Simulation summary

r²SCAN run on PdGa5 on ZnO(10-10) finished: interface energy per unit area = 0.41 J m-2
r2SCAN with hybrid band edges run on amorphous Sn0.7La0.3O1.85/4H-SiC interface (remark: a learned potential made the glass; this method failed a lab check: barrier for electrons) finished: conduction band offset (Sn0.7La0.3O1.85 relative to 4H-SiC) = -1.397 eV
r²SCAN run on Ge in place of Si at the interface of SiO2 on Si(111), graded model, 0.49×10¹⁴ per cm² (remark: an idealized interface; this method failed its lab check) finished: E(impurity at interface) − E(impurity in bulk Si) = -0.04 eV, upward shift of the SiO2 band edges relative to silicon caused by the dopant = -0.01 eV
HSE run on GaSb(110) on an AlInAs2(100) [zincblende (110)] substrate (remark: not checked against measurements) finished: valence-band edge of GaSb above that of AlInAs2 = 0.89 eV, conduction-band edge of GaSb above that of AlInAs2 = 0.12 eV
r2SCAN with hybrid band edges run on amorphous HfO1.22N0.52/GaN interface (remark: a learned potential made the glass) finished: valence band offset (hole barrier) = 0.183 eV
dielectric-dependent hybrid r2SCAN run on BeSe (space group F-43m, No. 216) finished: calculated band gap with SOC = 3.93 eV; vs experiment: band gap = 4.2 eV
r2SCAN+rVV10 run on Ni2B(110)/tetragonal GeO2(100) junction (remark: this method failed a lab check: work of separation) finished: work of separation (WoS) = 1.56 J m-2
r²SCAN run on Si(110)/SiO2 interface with interstitial Na, abrupt model, 1.59×10¹⁴ atoms/cm² (remark: includes band bending; a lone dopant may differ; an idealized interface; this method failed its lab check) finished: upward shift of the SiO2 band edges relative to silicon caused by the dopant = -2.26 eV